First-principles data

At the DD-r2SCANH level, YO2 (#12) shows a calculated bandgap energy of 6.9 eV.

At the DFT-PBEsol level, MgCN2 (#166) (-1% (0001) biaxial strain) shows a calculated bandgap energy of 3.6 eV.